Computed values

1. K3Au5Pb [Imma], (110) surface: r²SCAN surface energy γ 0.42 J/m^2
2. Na$_{7}$Sr$_{8}$CaMn$_{8}$H$_{48}$ [F222]: r²SCAN bulk elastic modulus 39 GPa
3. Bi15InO24 [P1], (10-1) surface: r²SCAN surface energy γ 0.21 J/m^2
4. Co$_{4}$Ga$_{3}$Ge [Im$\bar{3}$m]: r²SCAN Fermi velocity (RMS average) 5.93 10⁵ m/s, unscreened plasma frequency along a 4.49 eV, plasma frequency along the b axis 4.49 eV, ω$_{p}$ (E ∥ c) 4.49 eV
5. MAX-phase niobium gallium carbide: r²SCAN fully quasi-harmonic mean linear thermal expansivity at T = 300 K computed with r2SCAN 7.1 10⁻⁶/K, fraction of the positive contribution to thermal expansion canceled by modes with negative Grüneisen parameters at 300 K (r2SCAN) 0.00 %
6. B82-Zr$_{2}$Al [P6$_{3}$/mmc]: PBEsol surface energy of the most stable facet and termination 1.84 J/m^2, work function ϕ of the energetically favoured termination of the easiest-to-form crystal face 4.17 eV
7. YSbS3 [P21/c]: G0W0 with spin-orbit coupling computed band gap E$_{g}$ 2.33 eV
8. LuVO3 [Pnma]: r²SCAN+U volume 10.9 Å³/atom